CaNi3CuAg [Amm2] by BEEF-vdW -> density of states within about 0.4 eV of the Fermi energy 1.007 states/eV per atom
Mg3TiNi4 [P4/mmm], Cu_Ni center (9-fold site), 1 out of 16 by GGA-PBEsol -> density of states within about 0.4 eV of the Fermi energy 0.620 states/eV per atom
NbMoO4 [I-4m2], neutral O vacancy (next to 2 Mo and 1 Nb), 30-atom cell by r2SCAN+rVV10 -> density of states within about 0.4 eV of the Fermi energy 0.288 states/eV per atom
cubic MgTi2O4 by PBEsol+U -> density of states within about 0.4 eV of the Fermi energy 0.561 states/eV per atom
Sr4SbP2 [I-42d], neutral P_Sb center, periodic cell with 28 atoms by LDA -> density of states within about 0.4 eV of the Fermi energy 0.789 states/eV per atom
In3SnBi [C2/m], Cd substituting for In (next to 3 Bi, 6 In and 3 Sn), 1 in 18 by r²SCAN (remark: doubtful) -> density of states within about 0.4 eV of the Fermi energy 0.430 states/eV per atom
MgSc6In [P4/mmm], Cd_Sc center (next to 2 In, 2 Mg and 8 Sc), 1 out of 24 by mBEEF -> density of states within about 0.4 eV of the Fermi energy 1.330 states/eV per atom
TaPdZn2 [P4/mmm] by HISS -> density of states within about 0.4 eV of the Fermi energy 0.302 states/eV per atom
Sc4Ir3Ni [I4/mmm] by OFR2 -> density of states within about 0.4 eV of the Fermi energy 0.435 states/eV per atom
L12 Pt3In [Pm-3m] by LAK -> density of states within about 0.4 eV of the Fermi energy 0.692 states/eV per atom
TaFe2Sn [Fm-3m] by r²SCAN (remark: not the ground state) -> density of states within about 0.4 eV of the Fermi energy 0.902 states/eV per atom, spin polarization near E_F -61.03 %, maximum site-projected spin moment 2.121 μ_B
LiTl2TiCl6 [R-3] by r²SCAN (remark: doubtful: the run may have ended in a false, metastable or unconverged electronic or spin state) -> density of states within about 0.4 eV of the Fermi energy 0.289 states/eV per atom